{"formula": "FeCr2S4", "sg": "C2/m", "case": "double counting: following, kelvin: 600", "xc": "r2SCAN+DMFT at 600 K, paramagnetic", "largest screened local moment along one axis from paramagnetic DMFT [μB]": 3.65, "largest DMFT instantaneous local moment m_inst along the spin quantisation axis [μB]": 3.71}